DFT results

[HISS] Cu5In (P-62m), (10-10) surface, 11.9 Å film (remark: doubtful): work function Φ = 4.34 eV
[HISS] CoNiGe (110) surface (Pmc21, No. 26), t_film = 10.0 Å (remark: doubtful): work function Φ = 4.77 eV
[HSE06 hybrid DFT] MnCu2Al Heusler alloy (110) surface (Fm-3m, No. 225), t_film = 8.3 Å: work function Φ = 4.48 eV
[r2SCAN meta-GGA] BaVS3, (110) film, about 11 Å thick, with Te for the outermost S (remark: doubtful): work function Φ = 4.15 eV
[HSE06 hybrid DFT] Sr2CaAu (100) surface (Pnma, No. 62), t_film = 11.9 Å: work function Φ = 2.64 eV
[vdW-DF2] SrLa2Cu6, (10-10)-oriented film, ~13 Å slab cut parallel to {11-20} of the hexagonal parent structure, with Ag occupying the outermost Cu sites: work function Φ = 4.09 eV
[HSE06 hybrid DFT] Ba2La4Sb3O2 (I4/mmm), (101) surface, 9.7 Å film: work function Φ = 2.47 eV
[r2SCAN meta-GGA] ScPt2Si2 (100) surface (P4/nmm, No. 129), t_film = 5.8 Å: work function Φ = 4.58 eV